{"formula": "reaction Cu(hfac)(vtms)* → Cu(hfac)* + vtms* on Al-terminated θ-CuAl2(001) precovered with 5.5 CH3 per nm²", "case": "1.83 nm² cell, hfac: hexafluoroacetylacetonate, vtms: vinyltrimethylsilane, SiC5H12", "xc": "harmonic transition-state theory on r2SCAN+rVV10//rev-vdW-DF2", "remark": "the same calculation in rev-vdW-DF2 missed its lab check on clean surfaces' barriers; the saddle has no imaginary mode on a rigid slab; the surface itself rearranges; the layer rearranges into a higher form than its reference, and a lower one may exist; may be too fast, as any rise to the separated fragments isn't counted; further bonds break past the saddle", "log10 of the reactive sticking coefficient at 300 °C, neglecting site blocking by the layer": 0.0}
{"formula": "the reaction MoOCl4* → MoCl4* + O* on Mo(321) precovered with 10.8 H per nm²", "case": "1.11 nm² cell", "xc": "harmonic transition-state theory on r2SCAN+rVV10//rev-vdW-DF2", "remark": "the same calculation in rev-vdW-DF2 missed its lab check on clean surfaces' barriers; the barrier may be too high, as the path starts above the reactants' lowest state; the layer rearranges into a higher form than its reference, and a lower one may exist; may be too fast, as any rise to the separated fragments isn't counted; further bonds break past the saddle", "log10 of the reactive sticking coefficient at 300 °C, neglecting site blocking by the layer": 0.0}
{"formula": "surface reaction NH3_ads → NH2_ads + H_ads on Ir(111) with 13.6 × 10¹⁴ cm⁻² of preadsorbed F", "case": "1.03 nm² cell", "xc": "harmonic transition-state theory on r2SCAN+rVV10//rev-vdW-DF2", "remark": "the same calculation in rev-vdW-DF2 missed its lab check on clean surfaces' barriers; any barrier to entering the layer is left out", "log10 of the reactive sticking coefficient at 300 °C, neglecting site blocking by the layer": 0.0}
{"formula": "scission of surface-bound Al(CH3)3 into surface-bound Al(CH3)2 and CH3 on Rh(111) predosed with Cl to 6.0 atoms/nm²", "case": "1.01 nm² cell", "xc": "harmonic transition-state theory on RPBE//rev-vdW-DF2", "remark": "the layer rearranges into a higher form than its reference, and a lower one may exist; may be too fast, as any rise to the separated fragments isn't counted", "log10 of the reactive sticking coefficient at 300 °C, neglecting site blocking by the layer": -9.9}
{"formula": "reaction Al(N(CH3)2)3* → Al(N(CH3)2)2* + N(CH3)2* on Al/Rh-terminated RhAl(110) precovered with 12.4 F per nm²", "case": "1.77 nm² cell", "xc": "harmonic transition-state theory on optB88-vdW//rev-vdW-DF2", "remark": "the same calculation in rev-vdW-DF2 missed its lab check on clean surfaces' barriers; the layer has a lower arrangement that the search missed; the surface itself rearranges; the layer rearranges into a lower form than its reference; may include a further rebuilding of the surface; may be too fast, as any rise to the separated fragments isn't counted", "log10 of the reactive sticking coefficient at 300 °C, neglecting site blocking by the layer": 0.0}
{"formula": "reaction HCl* → Cl* + H* on Si-terminated CoSi2(111) precovered with 8.1 Cl per nm²", "case": "1.12 nm² cell", "xc": "harmonic transition-state theory on RPBE//rev-vdW-DF2", "remark": "the barrier may be too high, as the path starts above the reactants' lowest state; the surface itself rearranges", "log10 of the reactive sticking coefficient at 300 °C, neglecting site blocking by the layer": -25.3}
{"formula": "Cl loss from MoCl5* to give MoCl4* and Cl* on the Si-terminated (112) facet of tetragonal-phase MoSi2 already carrying 7.3 H adatoms per nm²", "case": "1.24 nm² cell", "xc": "harmonic transition-state theory on r2SCAN+rVV10//rev-vdW-DF2", "remark": "the same calculation in rev-vdW-DF2 missed its lab check on clean surfaces' barriers; the surface itself rearranges; the layer rearranges into a higher form than its reference, and a lower one may exist; may be too fast, as any rise to the separated fragments isn't counted", "log10 of the reactive sticking coefficient at 300 °C, neglecting site blocking by the layer": 0.0}
{"formula": "reaction Ru(cymene)(chd)* → Ru(cyclo[C(C(CH3)2)CHCHC(CH3)CHCH])(chd)* + H* on Ru(0001) precovered with 5.0 H per nm²", "case": "1.59 nm² cell, chd: 1,3-cyclohexadiene, cymene: p-cymene", "xc": "harmonic transition-state theory on optB88-vdW//rev-vdW-DF2", "remark": "the same calculation in rev-vdW-DF2 missed its lab check on clean surfaces' barriers; the search may have missed a lower arrangement of the layer; any barrier to entering the layer is left out; may be too fast, as any rise to the separated fragments isn't counted", "log10 of the reactive sticking coefficient at 300 °C, neglecting site blocking by the layer": 0.0}